Calculations on an O–O defect pair (Oᵢ–Oᵢ) in monoclinic hafnium(IV) oxide (P2₁/c) (charge -1, spin 1/2, about C1 symmetry, nucleus: Hf with 7 O at 2.05 to 2.25 Å, 3.02 Å from the atom with the most spin) with HSE06 (remark: this charge is never the stable one; the isotropic part lacks core polarization) yield an isotropic ¹⁷⁷Hf hyperfine coupling a of -11.4 MHz and an axial ¹⁷⁷Hf hyperfine coupling b (A∥ = a + 2b) of -0.39 MHz.